{"formula": "Ca5InGa2", "sg": "Fmmm", "case": "In_i^{0} defect, 32-atom supercell, referenced to the pure elements", "xc": "HSE06", "remark": "doubtful: it includes the strain energy of another functional's geometry", "E_form [eV]": 0.7}
{"formula": "ScSi2TaO8", "sg": "I-4", "case": "Ta_Si^{0} defect (site 1 of 2), 24-atom supercell, referenced to the pure elements", "xc": "r2SCAN", "remark": "doubtful", "E_form [eV]": 1.7}
{"formula": "rubidium tellurate", "sg": "I4/mmm", "case": "V_O^{0} defect (next to 1 Te), 35-atom supercell, referenced to the pure elements", "xc": "r2SCAN+rVV10", "E_form [eV]": 1.7}
{"formula": "As8Te3", "sg": "C2/m", "case": "V_As^{0} defect (site 3 of 4), 33-atom simulation cell, Te-rich chemical potentials", "xc": "r2SCAN+rVV10", "remark": "doubtful: it includes the strain energy of another functional's geometry", "E_form [eV]": 0.2}
{"formula": "Ni2Cu3Al3", "sg": "P-62m", "case": "Al_Ni^{0} defect, 24-atom supercell, referenced to the pure elements", "xc": "r2SCAN+rVV10", "E_form [eV]": 1.5}
{"formula": "Mg3Zn3S4Se2", "sg": "Cm", "case": "V_S^{0} defect (site 2 of 4), 36-atom supercell, referenced to the pure elements", "xc": "r2SCAN+rVV10", "E_form [eV]": 4.6}
{"formula": "tin sesquiselenide", "sg": "Cc", "case": "V_Sn^{0} defect (4-fold site), 30-atom simulation cell, Se-rich chemical potentials", "xc": "r2SCAN", "E_form [eV]": 0.7}
{"formula": "In8N3As5", "sg": "Pmm2", "case": "V_In^{0} defect (site 5 of 5), 32-atom supercell, referenced to the pure elements", "xc": "PET-OMat-S (machine-learned potential)", "E_form [eV]": 2.6}
{"formula": "ordered CdS0.25Se0.5Te0.25", "sg": "Pma2", "case": "S_Se^{0} defect (site 1 of 2), 32-atom supercell, referenced to the pure elements", "xc": "r2SCAN+SOC", "remark": "doubtful: it includes the strain energy of another functional's geometry", "E_form [eV]": -0.1}
{"formula": "Ti2Ru4PtAl3", "sg": "R3m", "case": "Pt_Ru^{0} defect (site 2 of 4), 30-atom supercell, referenced to the pure elements", "xc": "r2SCAN", "E_form [eV]": -1.0}
{"formula": "Mg6In8Ga", "sg": "R-3", "case": "V_In^{0} defect (next to 1 Ga, 7 In and 5 Mg), 30-atom supercell, referenced to the pure elements", "xc": "PET-OMat-S (machine-learned potential)", "E_form [eV]": 0.3}
{"formula": "TiMoSiC3", "sg": "P3m1", "case": "neutral C vacancy (site 2 of 6), 48-atom cell, from the pure elements", "xc": "LDA", "remark": "doubtful: it includes the strain energy of another functional's geometry", "E_form [eV]": -0.2}